orthorhombic Sc<sub>2</sub>ZrAuCu<sub>2</sub>Al<sub>3</sub> (Amm2, #38) by DFT (PBEsol) -> room-temperature resistivity 64.2 micro-ohm cm
Hf2TiRh (P4/mmm), on the lattice of Hf2MnRh by WC -> density of states within about 0.2 eV of the Fermi energy 1.171 states/eV per atom, avg. Fermi velocity v<sub>F</sub> 3.075 10⁵ m/s
Ta2TiRh9 (P-3m1) by r2SCAN meta-GGA (remark: without LO-TO splitting) -> highest-frequency Γ mode without LO–TO splitting 261 cm^-1
cubic Pd<sub>3</sub>Zn (Pm-3m, #221), -1.5% (001) biaxial strain by HSE06 hybrid DFT -> average volume per atom 14.7 Å³/atom
Zn2SnSe4 (I-4) by SevenNet-l3i5+D3(BJ) (machine-learned potential) -> lowest zone-centre optic mode frequency (negative when imaginary) 65.36 cm^-1
monoclinic In<sub>2</sub>Ga<sub>2</sub>Te<sub>5</sub>S (Cm, #8) by rVV10 -> average volume per atom 31.8 Å³/atom
WVC2 (P31m) by HSE06 hybrid DFT (remark: without LO-TO splitting) -> highest-frequency Γ mode without LO–TO splitting 803 cm^-1
orthorhombic HfZr<sub>3</sub>CN<sub>2</sub> (Imm2, #44) by AM05 -> density of states within about 0.2 eV of the Fermi energy 0.603 states/eV per atom
rhombohedral Mg<sub>2</sub>Cd<sub>3</sub>SSe<sub>4</sub> (R3m, #160), -1.5% (0001) biaxial strain by r2SCAN meta-GGA -> lowest zone-centre optic mode frequency (negative when imaginary) 25.13 cm^-1, mean electronic dielectric constant ε<sub>∞</sub> 5.335, zero-frequency electronic refractive index (directional average) 2.310
rhombohedral ordered GaP<sub>0.8</sub>As<sub>0.2</sub> (R3m, #160) by GFN1-xTB (tight binding) -> average volume per atom 22.8 Å³/atom
kesterite Cu<sub>2</sub>ZnSiS<sub>4</sub> by r2SCAN meta-GGA (remark: without LO-TO splitting) -> highest-frequency Γ mode without LO–TO splitting 487 cm^-1
cubic Lu<sub>2</sub>PtPd (Fm-3m, #225) by PET-OMAD-S (machine-learned potential) (remark: without LO-TO splitting) -> highest-frequency Γ mode without LO–TO splitting 121 cm^-1
Lu2MnNi3Ge4 (C222) by DFT (PBEsol) -> formation energy -0.62 eV per atom
orthorhombic HfV<sub>2</sub>C<sub>2</sub> (Immm, #71) by r2SCAN meta-GGA -> calculated VBM–CBM gap 0.00 eV
monoclinic InNbO<sub>4</sub> (P2/c, #13) by HSE06 hybrid DFT -> shortest center-to-vertex distance in the O coordination polyhedron 1.873 Å, maximum first-shell bond length around oxygen 2.145 Å
cubic MgTaF<sub>6</sub> (Fm-3m, #225) by PET-OMat-S (machine-learned potential) -> bulk modulus B<sub>0</sub> 76 GPa
tetragonal Pd<sub>4</sub>Zn<sub>2</sub>InSn (P4/mmm, #123) by DFT (PBEsol) -> density of states within about 0.2 eV of the Fermi energy 0.355 states/eV per atom
tetragonal Cs<sub>2</sub>KMoBrF<sub>5</sub> (I4mm, #107), +1.5% (001) biaxial strain by DFT (PBEsol) -> net spin moment 0.30 μB/atom
SnSi5 (Imm2) by r2SCAN meta-GGA -> reciprocal of the direction-averaged inverse hole effective mass 0.196 m0
orthorhombic TiNb<sub>2</sub>Al<sub>9</sub> (Fmmm, #69) by DFT (PBEsol) -> average volume per atom 15.6 Å³/atom
trigonal Hf<sub>2</sub>Ta<sub>2</sub>CN<sub>3</sub> (P3m1, #156) by DFT (PBEsol) -> room-temperature resistivity 41.7 micro-ohm cm
rhombohedral ordered Cd<sub>0.25</sub>Zn<sub>0.75</sub>Te (R3m, #160), +4.5% axial strain along [11-20] at fixed cross-section by DFT (PBEsol) (remark: doubtful) -> static k value 12.7
hexagonal Cu<sub>6</sub>MgAl (P-6m2, #187) by rMS-RPBEl -> calculated VBM–CBM gap 0.00 eV
tetragonal LaIr<sub>2</sub>Al<sub>2</sub> (I4/mmm, #139) by r²SCAN+SOC -> average volume per atom 19.1 Å³/atom
orthorhombic LaZn<sub>2</sub>InGe (Imm2, #44) by PET-MAD-S 1.6 (machine-learned potential) -> average volume per atom 21.1 Å³/atom
rhombohedral TaV<sub>2</sub>S<sub>6</sub> (R-3, #148) by HSEsol -> net spin moment 0.33 μB/atom
orthorhombic SrO<sub>4</sub>I<sub>2</sub> (Ccce, #68) by HSE06+D3 -> lowest zone-centre optic mode frequency (negative when imaginary) 40.78 cm^-1
tetragonal ZrTiAgCu (P4mm, #99) by DFT (PBEsol) -> density of states within about 0.4 eV of the Fermi energy 0.610 states/eV per atom, max. Γ phonon freq. (computed cell) 271.5 cm^-1, alloy formation enthalpy from the P4mm parent compounds Ti<sub>2</sub>AgCu and Zr<sub>2</sub>AgCu 14.81 meV atom⁻¹
trigonal SrInGeH (P3m1, #156) by r²SCAN+rVV10 (remark: doubtful: it includes the strain energy of another functional's geometry) -> formation energy -0.51 eV per atom
tetragonal Mg<sub>2</sub>LaCu<sub>2</sub> (I4/mmm, #139) by HSE06 hybrid DFT -> calculated VBM–CBM gap 0.00 eV
Al4GeO8 (C2/m), +2% uniaxial strain along [100] by DSH -> calculated minimum direct energy gap 8.052 eV
cubic TaMo (Fd-3m, #227) by PET-OMAD-S (machine-learned potential) -> average volume per atom 16.3 Å³/atom